First-principles data

| crystal | symmetry | case | functional | E_surf [J m-2] |
|---|---|---|---|---|
| Ti5As2S(010) surface | Pbam, #55 | 15.1 Å thick film | DFT (PBEsol) | 2.11 |